DFT results

Formula	Space group	Functional	Density of states within about 0.2 eV of the Fermi level [states/eV per atom]	Mean Fermi velocity [10⁵ m/s]	Spin polarisation near the Fermi level [%]	Largest spin moment on one atom [μB]
TiIrCoCu	Pmmm	MS2	0.392	4.295	-34.75	1.202